Relaxed structures from a DFT study of Ga on Si's site near the interface of SiO2 on the polar faces of GaN

They can include metastable forms and reference structures, such as a clean host or a free molecule. Learned potentials proposed many of the starting structures, and made any amorphous part.

A periodic cell (Ga80H6N75O73Si32, net moment 1 μB), relaxed in r2SCAN:
266
Lattice="11.4786 0 0 -0.4415 11.4701 0 0.483 -0.349 25.1699" pbc="T T T"
N 2.303 8.858 0.43
N 8.449 7.211 0.519
N 4.589 11.125 0.599
N 9.376 4.194 0.694
N 6.244 4.892 0.74
N 3.217 5.743 0.712
N 0.112 6.493 0.707
N 5.403 8.022 0.686
N 1.888 0.478 0.836
N 1.005 3.481 0.838
N 10.706 9.574 0.818
N 7.716 10.366 0.846
N 10.31 1.198 0.896
N 7.193 1.937 0.889
N 4.106 2.734 0.955
Ga 10.249 7.746 1.249
Ga 4.067 9.359 1.215
Ga 3.715 0.896 1.344
Ga 8.009 5.439 1.267
Ga 1.875 7.074 1.256
Ga 7.19 8.56 1.326
Ga 1.028 10.103 1.303
Ga 6.753 0.127 1.38
Ga 8.974 2.442 1.427
Ga 2.758 4.006 1.43
Ga 11.118 4.752 1.352
Ga 4.992 6.212 1.368
Ga 0.56 1.716 1.488
Ga 5.875 3.197 1.518
Ga 9.452 10.9 1.487
N 1.896 7.058 3.241
N 10.248 7.786 3.237
N 4.09 9.329 3.215
N 6.749 0.134 3.339
N 3.677 0.903 3.323
N 11.145 4.735 3.311
N 8.056 5.505 3.254
N 4.984 6.266 3.309
N 7.186 8.547 3.276
N 1.02 10.083 3.268
N 0.581 1.691 3.408
N 8.949 2.45 3.38
N 5.865 3.202 3.431
N 2.764 3.989 3.363
N 9.416 10.857 3.41
Ga 3.213 5.782 3.942
Ga 0.119 6.534 3.896
Ga 8.504 7.271 3.929
Ga 5.411 8.06 3.917
Ga 2.345 8.827 3.921
Ga 10.742 9.551 3.935
Ga 1.909 0.389 3.953
Ga 10.287 1.183 4.013
Ga 7.189 1.913 4.002
Ga 4.081 2.691 3.995
Ga 0.997 3.487 3.989
Ga 9.375 4.252 3.957
Ga 6.313 5.008 3.976
Ga 7.633 10.326 3.962
Ga 4.542 11.092 3.952
N 1.897 0.393 5.907
N 7.177 1.926 5.938
N 4.079 2.704 5.946
N 0.999 3.474 5.922
N 9.376 4.256 5.908
N 6.307 5.012 5.924
N 3.231 5.772 5.891
N 0.132 6.531 5.869
N 8.507 7.285 5.892
N 5.428 8.057 5.89
N 2.353 8.837 5.884
N 10.749 9.566 5.889
N 7.634 10.331 5.916
N 4.547 11.101 5.915
N 10.288 1.176 5.958
Ga 3.653 0.902 6.547
Ga 8.942 2.464 6.529
Ga 5.861 3.225 6.549
Ga 11.152 4.743 6.527
Ga 1.909 7.048 6.499
Ga 10.273 7.798 6.524
Ga 9.415 10.831 6.527
Ga 6.758 0.139 6.558
Ga 0.597 1.683 6.556
Ga 2.753 4.003 6.551
Ga 8.058 5.518 6.586
Ga 4.986 6.28 6.567
Ga 7.191 8.554 6.562
Ga 4.117 9.321 6.56
Ga 1.018 10.092 6.559
N 1.939 7.054 8.432
N 6.771 0.147 8.514
N 3.649 0.909 8.498
N 0.612 1.678 8.513
N 8.928 2.467 8.456
N 5.851 3.235 8.497
N 2.725 4.016 8.495
N 11.152 4.728 8.475
N 4.996 6.277 8.536
N 10.27 7.8 8.477
N 7.206 8.559 8.53
N 4.141 9.324 8.533
N 1.021 10.103 8.534
N 9.434 10.825 8.472
N 8.042 5.515 8.552
Ga 10.273 1.183 9.002
Ga 0.168 6.534 8.999
Ga 7.174 1.955 9.124
Ga 4.058 2.733 9.06
Ga 9.384 4.229 9.129
Ga 2.347 8.814 9.12
Ga 4.554 11.141 9.116
Ga 1.913 0.406 9.218
Ga 0.982 3.466 9.183
Ga 6.277 4.988 9.233
Ga 3.222 5.776 9.173
Ga 8.524 7.288 9.195
Ga 5.467 8.034 9.199
Ga 10.743 9.555 9.173
Ga 7.68 10.348 9.153
N 10.237 1.199 10.878
N 4.002 2.763 10.944
N 0.237 6.543 10.878
N 7.14 1.965 11.072
N 9.377 4.217 11.069
N 3.241 5.762 11.113
N 2.391 8.835 11.07
N 7.746 10.371 11.098
N 4.553 11.165 11.097
N 0.909 3.44 11.206
N 6.24 4.958 11.248
N 8.53 7.271 11.177
N 5.493 8.055 11.227
N 10.771 9.508 11.178
N 1.937 0.422 11.274
Ga 4.147 9.361 11.479
Ga 11.122 4.855 11.614
Ga 6.815 0.168 11.691
Ga 3.762 1.05 11.739
Ga 0.435 1.581 11.705
Ga 8.933 2.426 11.664
Ga 5.735 3.121 11.721
Ga 10.366 7.635 11.67
Ga 9.541 10.922 11.653
Ga 2.726 3.988 11.794
Ga 8.04 5.454 11.776
Ga 1.914 7.036 11.762
Ga 4.942 6.265 11.94
Ga 7.289 8.623 11.872
Ga 1.063 10.05 11.876
O 10.693 6.043 13.087
O 10.977 0.366 13.165
O 4.909 2.037 13.198
H 2.749 3.878 13.316
O 6.694 -0.174 13.427
O 8.938 1.997 13.429
O 8.233 5.286 13.564
O 1.106 9.57 13.588
O 7.434 8.912 13.666
O 4.876 6.317 13.784
H 2.341 7.47 14.061
Si 9.828 0.926 14.241
Si 9.648 5.574 14.258
Si 7.108 10.334 14.386
O 8.536 11.094 14.719
Si 5.001 2.382 14.809
O 2.961 7.797 14.764
O 3.672 10.693 14.788
O 6.034 3.657 14.867
O 10.189 4.249 14.989
Ga 2.221 9.646 14.961
Si 3.986 6.498 15.107
O 2.901 5.3 15.274
O 9.632 6.82 15.292
O 3.526 2.757 15.377
O 10.555 1.657 15.483
O 5.568 1.192 15.726
O 0.995 3.402 15.712
O 6.144 10.204 15.693
Si 4.782 11.073 15.906
Si 10.892 3.17 15.96
Si 2.517 3.879 15.956
O 7.351 5.856 16.024
Si 6.773 4.322 16.152
Si 8.517 6.943 16.443
O 4.745 6.779 16.529
O 1.615 9.53 16.596
O 7.902 3.307 16.69
O 8.176 8.514 16.676
O 10.474 9.869 16.873
O 5.608 4.445 17.285
O 4.227 10.821 17.413
O 10.336 3.323 17.493
O 2.627 4.074 17.53
Si 8.995 9.659 17.505
Si 0.43 9.593 17.625
O 8.057 10.968 17.683
Si 5.251 5.924 17.863
O 9.1 6.453 17.872
Si 8.795 3.189 18.05
O 0.382 8.168 18.426
O 0.745 10.829 18.647
O 6.58 6.426 18.686
O 8.519 1.809 18.823
Si 2.718 4.849 18.929
O 4.038 5.804 18.913
Si 4.812 -0.176 18.957
Si 7.947 0.307 18.993
O 9.352 9.237 19.037
O 6.354 0.277 19.136
O 8.326 4.35 19.091
Si 8.117 5.96 19.065
O 3.904 1.151 19.223
O 1.43 5.791 19.194
Si 0.947 7.275 19.643
O 3.944 10.057 19.95
O 2.86 3.647 19.977
Si 1.113 -0.129 20.177
Si 3.098 2.084 20.29
O 2.241 8.021 20.26
O 8.079 11.076 20.347
O 1.616 1.397 20.389
Si 9.377 10.117 20.406
O 8.579 6.606 20.462
O 10.618 11.131 20.645
O 11.22 7.071 20.729
Si 2.834 9.371 20.932
O 1.628 10.435 21.107
Si 9.744 7.343 21.318
O 9.433 8.927 21.488
O 4.005 2.181 21.622
O 5.348 0.021 22.327
O 3.253 8.932 22.451
Si 4.845 1.468 22.785
O 9.639 6.738 22.841
O 5.727 8.954 23.402
O 4.914 4.461 23.504
O 11.062 4.586 23.532
O 1.13 7.649 23.5
O 6.057 2.231 23.556
O 9.776 2.225 23.612
O 8.36 4.409 23.626
O 2.322 5.038 23.555
O 1.116 1.182 23.715
O 6.962 6.553 23.66
O 7.786 -0.25 23.799
O 4.269 6.907 23.794
O 8.305 8.63 23.843
Si 2.301 8.701 23.765
O 9.909 10.642 23.824
Ga 5.599 10.694 23.776
O 3.694 1.051 23.923
Ga 0.758 5.901 23.912
O 1.655 10.2 23.874
Si 9.79 3.766 24.038
Ga 6.601 3.999 23.958
Si 8.513 7.045 23.954
Ga 10.852 0.886 24.088
Si 3.772 5.378 24.085
Si 5.727 7.556 24.085
Si 2.315 0.283 24.243
Si 8.441 10.166 24.245
H 7.647 1.555 25.033
H 1.5 3.083 24.984
H 11.132 9.344 24.971
H 4.664 2.407 25.11

A periodic cell (Ga80H6N75O73Si32, net moment 1 μB), relaxed in r2SCAN:
266
Lattice="11.4786 0 0 -0.4415 11.4701 0 0.483 -0.349 25.1699" pbc="T T T"
N 2.275 8.855 0.413
N 8.432 7.21 0.497
N 4.565 11.118 0.584
N 9.35 4.189 0.682
N 6.225 4.887 0.728
N 3.197 5.74 0.692
N 0.089 6.486 0.692
N 5.387 8.015 0.663
N 1.854 0.466 0.828
N 0.981 3.474 0.827
N 10.678 9.568 0.804
N 7.69 10.357 0.821
N 10.283 1.196 0.891
N 7.167 1.93 0.881
N 4.083 2.731 0.951
Ga 1.852 7.065 1.241
Ga 10.224 7.739 1.235
Ga 4.045 9.35 1.196
Ga 3.687 0.89 1.325
Ga 11.093 4.744 1.34
Ga 7.987 5.44 1.257
Ga 7.17 8.553 1.31
Ga 0.998 10.094 1.297
Ga 6.73 0.118 1.367
Ga 8.944 2.438 1.422
Ga 2.734 4.002 1.415
Ga 4.971 6.207 1.351
Ga 0.533 1.71 1.483
Ga 5.852 3.193 1.512
Ga 9.422 10.894 1.473
N 8.024 5.495 3.245
N 1.865 7.04 3.225
N 10.214 7.772 3.221
N 4.061 9.314 3.195
N 6.721 0.121 3.325
N 3.646 0.892 3.304
N 2.734 3.976 3.347
N 11.111 4.721 3.297
N 4.956 6.253 3.29
N 7.157 8.536 3.26
N 0.987 10.069 3.257
N 0.548 1.679 3.401
N 8.915 2.438 3.372
N 5.836 3.192 3.425
N 9.379 10.844 3.396
Ga 1.881 0.378 3.938
Ga 9.34 4.239 3.948
Ga 3.188 5.765 3.927
Ga 0.083 6.519 3.878
Ga 8.47 7.261 3.925
Ga 5.382 8.044 3.902
Ga 2.315 8.811 3.9
Ga 10.703 9.537 3.918
Ga 4.511 11.08 3.931
Ga 10.251 1.168 4.003
Ga 7.155 1.898 3.998
Ga 4.051 2.678 3.984
Ga 0.967 3.476 3.976
Ga 6.28 4.997 3.975
Ga 7.598 10.312 3.959
N 0.082 6.51 5.849
N 1.863 0.378 5.889
N 10.245 1.153 5.948
N 7.136 1.906 5.935
N 4.045 2.684 5.935
N 0.966 3.458 5.907
N 9.333 4.235 5.899
N 6.266 4.996 5.925
N 3.205 5.744 5.873
N 8.463 7.269 5.891
N 5.394 8.033 5.87
N 2.315 8.811 5.859
N 10.701 9.544 5.868
N 7.593 10.309 5.916
N 4.513 11.085 5.889
Ga 3.625 0.882 6.535
Ga 0.554 1.666 6.532
Ga 8.901 2.443 6.526
Ga 2.721 3.979 6.545
Ga 11.11 4.719 6.511
Ga 1.869 7.011 6.456
Ga 10.229 7.78 6.515
Ga 4.087 9.303 6.526
Ga 0.973 10.072 6.516
Ga 9.374 10.807 6.523
Ga 6.715 0.118 6.56
Ga 5.822 3.208 6.553
Ga 8.017 5.5 6.584
Ga 4.949 6.269 6.579
Ga 7.141 8.533 6.574
N 1.888 6.99 8.376
N 6.723 0.12 8.517
N 3.621 0.882 8.487
N 0.557 1.659 8.482
N 8.883 2.439 8.454
N 5.81 3.216 8.504
N 2.692 3.98 8.494
N 11.103 4.693 8.456
N 7.998 5.493 8.549
N 10.218 7.778 8.476
N 7.137 8.533 8.548
N 4.1 9.303 8.477
N 0.968 10.076 8.479
N 9.392 10.789 8.475
N 4.951 6.27 8.557
Ga 10.227 1.153 8.994
Ga 0.12 6.498 8.964
Ga 2.311 8.765 9
Ga 1.864 0.384 9.144
Ga 7.128 1.928 9.129
Ga 4.025 2.702 9.074
Ga 9.336 4.205 9.122
Ga 4.506 11.085 9.13
Ga 0.941 3.438 9.166
Ga 6.234 4.972 9.246
Ga 3.178 5.744 9.169
Ga 8.462 7.266 9.2
Ga 10.715 9.526 9.161
Ga 7.631 10.32 9.155
Ga 5.38 8.046 9.261
N 0.172 6.487 10.838
N 10.195 1.155 10.873
N 2.308 8.729 10.875
N 3.972 2.723 10.975
N 7.105 1.931 11.075
N 9.329 4.191 11.065
N 3.193 5.717 11.124
N 7.707 10.34 11.101
N 4.495 11.105 11.107
N 1.878 0.397 11.16
N 0.872 3.404 11.19
N 8.466 7.253 11.185
N 6.201 4.94 11.264
N 5.364 8.095 11.296
N 10.771 9.471 11.251
Ga 3.689 0.978 11.645
Ga 11.079 4.811 11.595
Ga 9.506 10.886 11.647
Ga 6.752 0.13 11.689
Ga 0.404 1.549 11.68
Ga 8.897 2.394 11.65
Ga 1.853 7.01 11.677
Ga 10.313 7.579 11.655
Ga 3.899 9.37 11.725
Ga 1.13 10.012 11.721
Ga 5.71 3.094 11.764
Ga 2.684 3.945 11.809
Ga 8.001 5.429 11.801
Ga 4.901 6.267 11.935
Ga 7.201 8.607 11.888
O 10.696 6.044 13.069
O 2.415 9.892 13.113
O 11.094 0.395 13.155
O 5.019 2.107 13.268
H 2.676 3.822 13.335
O 6.742 -0.15 13.444
O 9.041 2.038 13.425
O 8.261 5.28 13.589
O 7.456 8.924 13.673
O 4.916 6.345 13.786
Si 9.931 0.962 14.22
H 2.388 7.481 14.208
Si 9.678 5.584 14.269
Si 7.196 10.367 14.373
O 8.655 11.099 14.635
Si 5.133 2.437 14.867
O 6.111 3.754 14.933
O 3.039 7.805 14.877
Ga 2.564 9.718 14.938
O 10.273 4.289 15.014
Si 4.08 6.48 15.139
O 3.855 10.887 15.096
O 2.982 5.298 15.281
O 9.68 6.854 15.283
O 3.643 2.757 15.444
O 10.628 1.687 15.485
O 1.089 3.406 15.732
O 5.804 1.331 15.84
O 6.346 10.299 15.756
Si 10.98 3.196 15.968
Si 2.612 3.877 15.979
O 7.441 5.88 16.08
O 1.275 9.599 16.117
Si 5.051 11.219 16.093
Si 6.874 4.347 16.227
Si 8.595 6.984 16.465
O 4.848 6.762 16.553
O 8.012 3.329 16.744
O 8.221 8.548 16.687
O 10.418 10.034 17.012
O 5.732 4.456 17.386
O 10.453 3.355 17.51
O 2.728 4.11 17.549
Si 0.464 9.675 17.477
Si 8.95 9.694 17.591
O 4.566 10.907 17.603
O 8.005 10.991 17.825
Si 5.358 5.945 17.913
O 9.203 6.512 17.89
Si 8.923 3.231 18.094
O 0.507 8.254 18.3
O 1.041 10.846 18.472
O 6.682 6.476 18.723
O 8.691 1.86 18.9
Si 2.799 4.912 18.932
O 4.128 5.855 18.947
Si 4.994 -0.078 19.142
O 8.452 4.407 19.118
O 1.518 5.881 19.128
Si 8.224 6.016 19.088
O 9.268 9.168 19.094
Si 8.059 0.395 19.155
O 4.015 1.212 19.302
O 6.486 0.466 19.437
Si 1.026 7.367 19.56
Si 1.265 -0.097 19.998
O 2.917 3.726 20.004
O 4.103 10.098 20.042
O 1.651 1.46 20.238
O 2.306 8.122 20.195
Si 3.131 2.154 20.297
Si 9.484 10.111 20.404
O 10.767 11.083 20.376
O 8.668 6.663 20.489
O 8.241 11.137 20.471
O 11.3 7.139 20.647
Si 2.914 9.431 20.936
O 1.748 10.547 21.033
Si 9.854 7.385 21.327
O 9.618 8.976 21.533
O 3.941 2.22 21.69
O 5.321 0.045 22.331
O 3.241 8.949 22.46
Si 4.813 1.483 22.812
O 9.706 6.76 22.845
O 5.728 8.956 23.379
O 4.909 4.471 23.482
O 11.058 4.566 23.525
O 2.312 5.044 23.532
O 1.115 7.641 23.475
O 6.032 2.236 23.579
O 9.744 2.225 23.599
O 8.351 4.423 23.606
O 6.971 6.563 23.628
O 1.093 1.191 23.707
O 7.765 -0.249 23.782
O 4.267 6.909 23.773
O 8.313 8.634 23.798
Si 2.27 8.705 23.757
O 1.609 10.199 23.848
Ga 5.579 10.693 23.766
O 9.889 10.658 23.809
O 3.672 1.034 23.946
Ga 0.743 5.894 23.902
Si 8.527 7.049 23.924
Si 9.772 3.764 24.027
Ga 6.592 4.008 23.952
Ga 10.829 0.898 24.089
Si 3.761 5.382 24.064
Si 5.727 7.555 24.06
Si 2.281 0.277 24.238
Si 8.423 10.168 24.221
H 7.617 1.552 25.024
H 1.472 3.07 24.973
H 11.106 9.34 24.957
H 4.655 2.413 25.107

A periodic cell (Ga80H6N75O73Si32, charge +1), relaxed in r2SCAN:
266
Lattice="11.4786 0 0 -0.4415 11.4701 0 0.483 -0.349 25.1699" pbc="T T T"
N 2.319 8.928 0.404
N 8.474 7.284 0.522
N 4.617 11.2 0.584
N 9.398 4.265 0.694
N 6.266 4.965 0.72
N 3.236 5.819 0.709
N 0.129 6.561 0.711
N 5.432 8.095 0.674
N 1.919 0.549 0.816
N 1.032 3.559 0.835
N 10.736 9.65 0.81
N 7.746 10.436 0.83
N 10.337 1.269 0.892
N 7.219 2.013 0.872
N 4.134 2.812 0.939
Ga 1.894 7.148 1.238
Ga 10.274 7.822 1.241
Ga 4.091 9.432 1.184
Ga 3.747 0.974 1.322
Ga 8.029 5.51 1.257
Ga 5.018 6.284 1.349
Ga 7.217 8.633 1.315
Ga 1.058 10.177 1.288
Ga 6.783 0.201 1.356
Ga 9 2.514 1.417
Ga 2.784 4.083 1.424
Ga 11.139 4.822 1.351
Ga 0.589 1.792 1.469
Ga 5.903 3.276 1.501
Ga 9.48 10.973 1.476
N 1.924 7.144 3.23
N 10.278 7.873 3.236
N 4.122 9.415 3.198
N 6.786 0.223 3.322
N 3.71 0.996 3.307
N 11.174 4.82 3.317
N 8.086 5.589 3.255
N 5.014 6.349 3.297
N 7.219 8.631 3.269
N 1.052 10.17 3.26
N 0.614 1.783 3.397
N 8.982 2.537 3.374
N 5.9 3.29 3.42
N 2.795 4.078 3.363
N 9.448 10.944 3.404
Ga 1.944 0.484 3.926
Ga 3.244 5.876 3.928
Ga 0.15 6.622 3.882
Ga 8.536 7.356 3.922
Ga 5.443 8.142 3.893
Ga 2.38 8.911 3.898
Ga 10.77 9.638 3.922
Ga 7.664 10.414 3.942
Ga 4.577 11.182 3.92
Ga 10.321 1.274 3.995
Ga 7.224 2.002 3.989
Ga 4.118 2.784 3.979
Ga 1.029 3.576 3.988
Ga 9.404 4.337 3.954
Ga 6.342 5.096 3.968
N 1.936 0.502 5.887
N 10.329 1.279 5.949
N 7.222 2.031 5.933
N 4.125 2.813 5.939
N 1.038 3.578 5.937
N 9.413 4.35 5.918
N 6.338 5.112 5.928
N 3.265 5.883 5.887
N 0.167 6.632 5.865
N 8.545 7.376 5.898
N 5.469 8.145 5.873
N 2.393 8.926 5.872
N 10.779 9.662 5.888
N 7.67 10.427 5.903
N 4.589 11.207 5.889
Ga 6.801 0.243 6.534
Ga 3.697 1.011 6.509
Ga 0.631 1.781 6.541
Ga 8.986 2.557 6.535
Ga 5.907 3.325 6.549
Ga 2.804 4.117 6.535
Ga 11.184 4.856 6.524
Ga 1.936 7.142 6.498
Ga 10.312 7.889 6.516
Ga 7.226 8.652 6.54
Ga 4.169 9.423 6.511
Ga 1.061 10.196 6.501
Ga 9.444 10.942 6.504
Ga 8.091 5.608 6.583
Ga 5.018 6.379 6.568
N 6.826 0.262 8.491
N 3.699 1.036 8.469
N 0.657 1.789 8.527
N 8.985 2.559 8.477
N 5.91 3.343 8.51
N 2.794 4.159 8.488
N 11.187 4.864 8.486
N 1.952 7.163 8.458
N 10.309 7.903 8.494
N 7.239 8.662 8.517
N 4.208 9.441 8.476
N 1.076 10.219 8.475
N 9.463 10.953 8.457
N 8.079 5.603 8.563
N 5.021 6.383 8.562
Ga 10.317 1.285 9.041
Ga 4.111 2.856 9.047
Ga 2.425 8.946 9.027
Ga 1.981 0.501 9.142
Ga 7.226 2.054 9.137
Ga 1.049 3.614 9.111
Ga 9.43 4.32 9.146
Ga 0.195 6.645 9.062
Ga 10.79 9.698 9.076
Ga 7.711 10.452 9.138
Ga 4.608 11.26 9.063
Ga 3.247 5.915 9.214
Ga 8.538 7.383 9.158
Ga 5.5 8.148 9.19
Ga 6.313 5.099 9.252
N 4.047 2.909 10.934
N 2.507 9.011 10.948
N 5.047 -0.152 11.011
N 10.347 1.294 10.964
N 0.223 6.684 11.022
N 7.203 2.062 11.101
N 1.016 3.604 11.096
N 9.439 4.285 11.079
N 10.836 9.674 11.054
N 7.779 10.465 11.079
N 3.199 5.978 11.216
N 8.55 7.368 11.166
N 5.519 8.166 11.228
N 2.006 0.495 11.314
N 6.268 5.089 11.304
Ga 0.608 1.786 11.447
Ga 10.334 7.895 11.462
Ga 4.249 9.542 11.481
Ga 6.854 0.261 11.714
Ga 3.83 1.169 11.716
Ga 8.996 2.501 11.747
Ga 5.787 3.225 11.714
Ga 11.18 4.902 11.691
Ga 1.902 7.345 11.714
Ga 9.549 10.995 11.68
Ga 2.777 4.133 11.797
Ga 8.114 5.536 11.798
Ga 1.111 10.089 11.765
Ga 7.303 8.724 11.866
Ga 4.955 6.409 11.993
O 4.932 2.018 13.146
O 1.321 8.747 13.179
H 2.785 3.944 13.305
O 6.021 11 13.305
O 10.664 -0.175 13.358
O 8.883 1.79 13.419
O 11.11 5.465 13.413
O 8.429 5.232 13.533
O 7.459 8.844 13.67
O 4.657 6.514 13.832
Si 9.656 0.68 14.326
Si 9.812 5.302 14.36
Si 6.898 10.185 14.402
O 3.387 10.501 14.626
Si 4.926 2.251 14.781
Ga 2.08 9.257 14.77
O 8.126 11.11 14.942
O 6.011 3.464 14.959
O 9.955 3.96 15.236
O 3.431 2.641 15.266
O 2.843 5.181 15.28
Si 3.969 6.349 15.269
O 9.722 6.574 15.378
O 10.536 1.4 15.478
O 3.054 7.75 15.518
O 5.369 0.951 15.602
O 5.812 9.921 15.589
O 0.908 3.258 15.748
Si 4.492 10.859 15.786
Si 2.439 3.737 15.931
Si 10.828 2.888 16.049
O 7.418 5.512 16.083
Si 6.808 4.006 16.274
O 1.243 9.505 16.284
Si 8.548 6.642 16.483
H 2.838 7.869 16.457
O 4.833 6.371 16.65
O 8.062 8.187 16.664
O 7.895 2.935 16.774
O 10.236 9.721 16.861
O 3.943 10.666 17.309
O 2.678 3.885 17.493
O 5.685 4.085 17.452
Si 8.784 9.39 17.495
Si 0.243 9.501 17.505
O 10.341 2.923 17.613
O 7.783 10.644 17.686
O 9.114 6.207 17.938
Si 5.29 5.553 18.017
Si 8.788 2.85 18.141
O 0.386 8.079 18.317
O 0.642 10.722 18.513
O 6.605 6.102 18.816
Si 4.151 11.189 18.846
O 8.439 1.483 18.905
Si 2.633 4.65 18.904
Si 7.743 0.027 18.992
O 6.147 0.106 19.038
O 4.035 5.48 19.026
O 1.384 5.676 18.994
O 9.191 8.965 19.011
O 3.74 1.081 19.098
O 8.377 4.063 19.148
Si 8.164 5.674 19.142
Si 0.92 7.141 19.529
O 3.705 10.006 19.881
O 2.53 3.45 19.954
Si 0.501 11.123 20.083
O 2.265 7.792 20.154
Si 2.956 1.923 20.256
Si 9.219 9.907 20.34
O 7.838 10.746 20.337
O 10.406 11.007 20.437
O 1.555 1.105 20.455
O 8.634 6.339 20.53
O 11.23 6.945 20.655
Si 2.677 9.198 20.851
O 1.303 10.047 20.982
Si 9.772 7.194 21.308
O 9.424 8.769 21.449
O 3.965 2.118 21.507
O 5.323 0.039 22.313
O 3.181 8.864 22.364
Si 4.841 1.512 22.715
O 9.698 6.724 22.883
O 6.076 2.292 23.434
O 5.727 9.017 23.387
O 4.908 4.494 23.516
O 11.106 4.603 23.54
O 2.332 5.142 23.547
O 1.069 7.74 23.537
O 9.776 2.271 23.626
O 8.377 4.45 23.621
O 6.999 6.619 23.649
O 1.134 1.256 23.715
Si 2.287 8.757 23.733
O 7.813 -0.193 23.781
O 4.311 6.959 23.785
O 8.347 8.688 23.823
O 1.747 10.296 23.807
O 9.94 10.702 23.802
Ga 5.625 10.76 23.754
O 3.711 1.173 23.9
Ga 6.614 4.041 23.918
Ga 0.751 5.969 23.911
Si 9.808 3.816 24.036
Si 8.55 7.104 23.954
Ga 10.875 0.946 24.081
Si 3.787 5.446 24.08
Si 5.761 7.62 24.07
Si 2.352 0.372 24.223
Si 8.473 10.226 24.226
H 7.688 1.633 25.015
H 1.522 3.17 24.98
H 11.155 9.41 24.962
H 4.668 2.489 25.091
